First-principles data

The reaction BuSH → SBu* + H* (by S-H scission; BuSH = butanethiol) on amorphous HfO2 with 6.7 OH per nm² (1.19 nm² cell) was studied in r2SCAN+rVV10 (remark: one patch of a glass that a learned potential made), where its Bader partial charge on the reacting Hf atom in the transition-state structure equals 2.70 e, its Bader partial charge on the reacting O atom in the transition-state structure equals -1.23 e, its Bader partial charge on the reacting S atom in the transition-state structure equals -0.50 e and its Bader partial charge on the reacting H atom in the transition-state structure equals 0.47 e.
Within r2SCAN+rVV10, the ligand transfer F* + Ga(NMe2)3 → NMe2* + GaF(NMe2)2, which hands NMe2 to a top Hf atom (originally bonded to 6 F) on (100) facet of HfF4 (1.52 nm² slab cell) is found to have a net Bader charge on the reacting Hf atom at the saddle point of 2.83 e, a net Bader charge on the reacting F atom at the saddle point of -0.75 e, a net Bader charge on the reacting Ga atom at the saddle point of 1.80 e and a net Bader charge on the reacting N atom at the saddle point of -1.26 e.
Within r2SCAN+rVV10, the reaction HfCl4 → HfCl3* + Cl* at a full inhibitor layer of butanethiol (bound by BuSH → C4H9S* + ½ H2; 5.7 per nm²), less one molecule per cell, on clean (0001) surface of ruthenium (in-plane cell area 1.57 nm²) is found to have a Bader partial charge on the reacting Hf atom in the transition-state structure of 2.17 e and a Bader partial charge on the reacting Cl atom in the transition-state structure of -0.53 e.
Within r2SCAN+rVV10, the reaction O-Hf(C5H5)(NMe2)2* + HCOOH → O-Hf(C5H5)(NMe2)(O2CH)* + HNMe2 (co-reactant's ligand exchange; following O-H* + HfCp(NMe2)3 → O-Hf(C5H5)(NMe2)2* + HNMe2; the grafted Hf is bonded to one O of the surface) on α-cristobalite SiO2(101) surface with a single-silanol density of 4.9 nm⁻² (in-plane supercell area 1.63 nm²) is found to have a q_Bader of the reacting Hf atom at the TS of 2.45 e, a q_Bader of the reacting N atom at the TS of -1.25 e and a q_Bader of the reacting H atom at the TS of 0.60 e.